Computed values

LaRh2P2 [P3221]; SCAN+rVV10; DOS within ~0.4 eV of EF 0.543 states/eV per atom